Calculated properties

compound & system & method & saddle-point distance R(C···Hf) of the bond formed in the reaction [angstrom] & saddle-point distance R(Al···C) of the bond broken in the reaction [angstrom] \\
\hline
bare monoclinic HfO2(-111) & reaction AlMe2* → AlMe* + Me* (further dissociation; following AlMe3 → AlMe2* + Me*; the grafted Al is bonded to two O of the surface), 1.31 nm² cell & r2SCAN+rVV10 & 2.41 & 2.48 \\